Formula & Space group & Case & Functional & Remark & Defect concentration for a 10% reduction in lattice thermal conductivity at 300 K [cm⁻³] & Defect concentration for a 50% reduction in lattice thermal conductivity at 300 K [cm⁻³] \\
\hline
zinc-blende GaAs & F-43m & Be on Ga's site, charge -1, no free-carrier scattering & r2SCAN + T-matrix and Boltzmann transport & this method missed its lab check on dopants that give free carriers; the defect's scattering is probably a little low & 3.2e+19 & 5.6e+20 \\